Simulation summary

Cd₂GeP₄ [Pnma], holes | r²SCAN+SOC (remark: The undoped crystal's own electrons and holes change the coefficient by 10 μV/K or more up to 10¹⁸ per cm³ at 900 K, and the second set's often at heavier doping and lower temperature too. Those values hang on the gap, and on giving electrons and holes the same relaxation time. r2SCAN usually makes a gap too narrow. HSE06 gives these bands a gap of 1.26 eV) | max. power factor/τ (T = 300 K) 7.3 ×10¹⁰ W/(m K² s) | max. power factor/τ (T = 600 K) 21 ×10¹⁰ W/(m K² s) | max. power factor/τ (T = 900 K) 37 ×10¹⁰ W/(m K² s)
PbFCl-type NdSF, CB electrons | HSE | max. power factor/τ (T = 300 K) 3.0 ×10¹⁰ W/(m K² s) | max. power factor/τ (T = 600 K) 8.5 ×10¹⁰ W/(m K² s) | max. power factor/τ (T = 900 K) 15 ×10¹⁰ W/(m K² s)
potassium tetraperoxoniobate(V) [I-42m], CB electrons | r²SCAN+SOC | max. power factor/τ (T = 300 K) 5.4 ×10¹⁰ W/(m K² s) | max. power factor/τ (T = 600 K) 7.6 ×10¹⁰ W/(m K² s) | max. power factor/τ (T = 900 K) 6.8 ×10¹⁰ W/(m K² s)
barium monotelluride [Pm-3m], CB electrons | r²SCAN+SOC (remark: The undoped crystal's own electrons and holes change the coefficient by 10 μV/K or more up to 10¹⁸ per cm³ at 900 K, and the second set's often at heavier doping and lower temperature too. Those values hang on the gap, and on giving electrons and holes the same relaxation time. r2SCAN usually makes a gap too narrow. HSE06 gives these bands a gap of 1.42 eV) | peak τ-scaled power factor σS²/τ at 300 K under the constraint abs(S) ≥ 100 μV K⁻¹ 7.0 ×10¹⁰ W/(m K² s) | peak τ-scaled power factor σS²/τ at 600 K under the constraint abs(S) ≥ 100 μV K⁻¹ 20 ×10¹⁰ W/(m K² s) | peak τ-scaled power factor σS²/τ at 900 K under the constraint abs(S) ≥ 100 μV K⁻¹ 50 ×10¹⁰ W/(m K² s)
Hf3GeO8 [I-42m], electrons | r²SCAN+SOC | max. power factor/τ (T = 300 K) 24 ×10¹⁰ W/(m K² s) | max. power factor/τ (T = 600 K) 46 ×10¹⁰ W/(m K² s) | max. power factor/τ (T = 900 K) 51 ×10¹⁰ W/(m K² s)
AgBiSeS [P6₃mc], holes | r²SCAN+SOC (remark: The undoped crystal's own electrons and holes change the coefficient by 10 μV/K or more up to 10¹⁹ per cm³ at 600 K and up to 10²⁰ at 900 K, and the second set's often at heavier doping and lower temperature too. Those values, of which some even have their sign reversed, hang on the gap, and on giving electrons and holes the same relaxation time. r2SCAN usually makes a gap too narrow. HSE06 gives these bands a gap of 0.85 eV) | max. power factor/τ (T = 300 K) 35 ×10¹⁰ W/(m K² s) | max. power factor/τ (T = 600 K) 70 ×10¹⁰ W/(m K² s) | max. power factor/τ (T = 900 K) 88 ×10¹⁰ W/(m K² s)
BaAl2Si2 [I4/mmm], holes | HSE06+SOC | max. power factor/τ (T = 300 K) 0.66 ×10¹⁰ W/(m K² s) | max. power factor/τ (T = 600 K) 0.93 ×10¹⁰ W/(m K² s) | max. power factor/τ (T = 900 K) 1.7 ×10¹⁰ W/(m K² s)
Ba2YTaO6 [Fm-3m], electrons | HSE06+SOC | peak τ-scaled power factor σS²/τ at 300 K under the constraint abs(S) ≥ 100 μV K⁻¹ 15 ×10¹⁰ W/(m K² s)